DFT results

| Crystal | Symmetry | Theory | Remark | net magnetic moment μ [μ_B/atom] |
|---|---|---|---|---|
| Ba9H4F14 | #107 | r2SCAN | - | 0.0 |
| LiTl2TaTe4 | I-42m | r²SCAN+rVV10 | - | 0.0 |
| LiPt2 | Fd-3m | PBE | - | 0.0 |
| NaMo3Te3 | #176 | r²SCAN+rVV10 | - | 0.0 |
| YZrSb | I4/mmm | r2SCAN | the magnetic order is undecided | 0.1 |
| BaB2C4 | #5 | r2SCAN | - | 0.0 |
| ZrPdGa | #189 | r2SCAN | - | 0.0 |
| Cs2BrClF2 | R-3m | r2SCAN | - | 0.0 |
| tetragonal zircon BiVO4 | #141 | r²SCAN+rVV10 | - | 0.0 |
| TiSnPo | #129 | r²SCAN+rVV10 | - | 0.0 |
| BaIn4 | #139 | r²SCAN+rVV10 | - | 0.0 |
| RbAuBrCl2 | #12 | r²SCAN+rVV10 | - | 0.0 |
| Fe2AlSi | Fm-3m | r2SCAN | the magnetic order is undecided | 0.1 |
| CaBiI | #139 | r²SCAN+rVV10 | - | 0.0 |
| Y2CoRhB4 | #31 | r2SCAN | - | 0.0 |
| KP2N3F2 | #31 | r2SCAN | - | 0.0 |